{"compound": "orthorhombic Al₄CaPt", "space_group": "#63", "method": "r2SCAN", "bandwidth of hyperbolic dispersion [eV]": 0.00, "mean imaginary part of the interband dielectric function from 800 to 2500 nm": 39}
{"compound": "hexagonal Ag₆Ga₄Sr", "space_group": "#187", "method": "r2SCAN", "bandwidth of hyperbolic dispersion [eV]": 0.00, "mean imaginary part of the interband dielectric function from 800 to 2500 nm": 50}
{"compound": "orthorhombic AuGaLa₄N", "space_group": "#63", "method": "r2SCAN", "bandwidth of hyperbolic dispersion [eV]": 0.00, "mean imaginary part of the interband dielectric function from 800 to 2500 nm": 27}
{"compound": "MgRuCuGa", "space_group": "Pmmm", "method": "r2SCAN", "bandwidth of hyperbolic dispersion [eV]": 0.00, "mean imaginary part of the interband dielectric function from 800 to 2500 nm": 25}
{"compound": "tetragonal AgIn₃Sr₂Zn₄", "space_group": "#115", "method": "r2SCAN", "bandwidth of hyperbolic dispersion [eV]": 0.00, "mean imaginary part of the interband dielectric function from 800 to 2500 nm": 32}
{"compound": "MoSi2-type PdTi₂", "space_group": "#139", "method": "r2SCAN", "bandwidth of hyperbolic dispersion [eV]": 0.00, "mean imaginary part of the interband dielectric function from 800 to 2500 nm": 38}
{"compound": "orthorhombic AuLaZn₂", "space_group": "#63", "method": "r2SCAN", "bandwidth of hyperbolic dispersion [eV]": 0.00, "mean imaginary part of the interband dielectric function from 800 to 2500 nm": 40}
{"compound": "rhombohedral Sc₂YZn₉", "space_group": "#166", "method": "r2SCAN", "bandwidth of hyperbolic dispersion [eV]": 0.00, "mean imaginary part of the interband dielectric function from 800 to 2500 nm": 33}
{"compound": "tetragonal Ca₃Pd₂Pt", "space_group": "#123", "method": "r2SCAN", "bandwidth of hyperbolic dispersion [eV]": 0.00, "mean imaginary part of the interband dielectric function from 800 to 2500 nm": 42}
{"compound": "tetragonal BaPd₂Sb₂", "space_group": "#139", "method": "r2SCAN+rVV10", "bandwidth of hyperbolic dispersion [eV]": 0.00, "mean imaginary part of the interband dielectric function from 800 to 2500 nm": 10}
{"compound": "Sc2Ni2Au", "space_group": "P4/mbm", "method": "r2SCAN", "bandwidth of hyperbolic dispersion [eV]": 0.00, "mean imaginary part of the interband dielectric function from 800 to 2500 nm": 37}
{"compound": "SrLaSn6", "space_group": "R-3m", "method": "r2SCAN", "bandwidth of hyperbolic dispersion [eV]": 0.00, "mean imaginary part of the interband dielectric function from 800 to 2500 nm": 62}
{"compound": "Ca3Zn2Ga", "space_group": "P4/mmm", "method": "r2SCAN", "bandwidth of hyperbolic dispersion [eV]": 0.00, "mean imaginary part of the interband dielectric function from 800 to 2500 nm": 21}
{"compound": "orthorhombic BiPt₃Sn₂", "space_group": "#63", "method": "r2SCAN", "bandwidth of hyperbolic dispersion [eV]": 0.00, "mean imaginary part of the interband dielectric function from 800 to 2500 nm": 52}
{"compound": "Pd4Ag", "space_group": "Immm", "method": "r2SCAN", "bandwidth of hyperbolic dispersion [eV]": 0.00, "mean imaginary part of the interband dielectric function from 800 to 2500 nm": 51}
{"compound": "tetragonal Ba₂PtRh₃Sn₄", "space_group": "#115", "method": "r2SCAN", "bandwidth of hyperbolic dispersion [eV]": 0.00, "mean imaginary part of the interband dielectric function from 800 to 2500 nm": 35}